Computed values

Calculations on Ga1 Sb1 Te1 Zn1 [R3m] with an optimally tuned hybrid with spin-orbit coupling yield a calculated band gap of 1.08 eV.

With G0W0 with spin-orbit coupling, we obtain for delafossite LuAgO2 a calculated band gap of 3.90 eV.

Calculations on F1 Mg2 N1 [I41/amd] with HSE06 yield a calculated band gap of 3.60 eV.

With HSE06, we obtain for monoclinic barium bismuth oxide [C2/m] a calculated band gap of 0.93 eV.

With r2SCAN, we obtain for tripotassium hexafluoroaluminate [R-3] a calculated band gap of 7.58 eV.

With HSE06, we obtain for CsCl-type caesium iodide a calculated band gap of 4.96 eV. Experiment gives CsI (Pm-3m) a band gap of 6.3 eV (B2 (CsCl-type)).

With HSE06, we obtain for Li2 O2 Zn1 [P42/nmc] a calculated band gap of 4.33 eV.

With r²SCAN+rVV10, we obtain for Cs2TeI2Cl4 [I4/mmm] a calculated band gap of 1.83 eV.